Computed values

diamond cubic elemental silicon, S substitutional neighboring a Pt substitutional (S_Si–Pt_Si), charge -1, spin 1/2, about Cs symmetry, nucleus: Pt with 4 Si at 2.35 to 2.79 Å and 1 S at 2.40 Å, part of the defect and with the most spin | PBEsol on HSE06 geometries (remark: transition-metal guests' couplings missed their lab check; this charge is never the stable one; the orbital term is left out, and may be large) | b(¹⁹⁵Pt) (A_∥ = a_iso + 2b): 187 MHz